First-principles data

compound, symmetry, functional, remark, formation energy [eV per atom]
trigonal Si11C, P3m1, PBEsol, -, 0.17
orthorhombic intermetallic Hf3Ag2AuZn6, Immm, PBEsol, -, -0.15
HgCdS2, Cm, PBEsol, -, -0.42
cubic barium scandium gold oxide (Ba2ScAuO6), Fm-3m, LDA, doubtful: it includes the strain energy of another functional's geometry, -2.52
tetragonal Sr2SiAl7, P-4m2, HSE06, doubtful: it includes the strain energy of another functional's geometry, -0.21
rhombohedral CaSrNBr, R-3m, LDA, -, -1.92
zircon-type lutetium orthovanadate, I4_1/amd, LDA, -, -3.34
orthorhombic InAsS3, Cmc2_1, HSE06+D3(BJ), -, -0.50
cubic zirconium ruthenium telluride (ZrRuTe), F-43m, SCAN+rVV10, -, -0.89
cubic iron tin germanide (Fe2SnGe), Fm-3m, PBEsol, -, 0.11
tetragonal Al3AgAs2Se2, P-4m2, HSE06, -, -0.68
orthorhombic PtSbSe, Pmn2_1, r²SCAN, -, -0.45
tetragonal yttrium tin nitride (Y2SnN2), I4/mmm, MACE-MPA-0 (machine-learned potential), doubtful: it relaxed to a cell whose proportions differ from the given one's by over 8%, -1.17
tetragonal lithium copper vanadium selenide (LiCu2VSe4), P-42m, LDA, -, -0.61
rhombohedral gallium aluminum antimonide (Ga4Al3Sb7), R3m, LDA, doubtful: it includes the strain energy of another functional's geometry, -0.16
tetragonal intermetallic HfIn2, P4/mmm, PET-MAD-S 1.6 (machine-learned potential), -, -0.22
tetragonal intermetallic Ta5Cr, P4/mmm, SevenNet-l3i5 (machine-learned potential), -, 0.02
orthorhombic intermetallic TiNbCu4Al2, Pmm2, GAM, -, -0.07
tetragonal Ga5P3Sb2, I-4m2, r²SCAN, -, -0.33
rhombohedral sodium rhodium selenide (NaRhSe2), R3m, LDA, doubtful: it includes the strain energy of another functional's geometry, -0.63
orthorhombic cesium rubidium gold bromide (Cs3RbAuBr3), Amm2, optB86b-vdW, doubtful: it includes the strain energy of another functional's geometry, -1.59
rhombohedral scandium nitride (Sc2N), R-3m, r²SCAN+D3(BJ), -, -1.47
orthorhombic magnesium zinc telluride (MgZn2Te3), Imm2, AM05, -, -0.53
monoclinic Pb2BaBr5Cl, Cm, r²SCAN, -, -1.69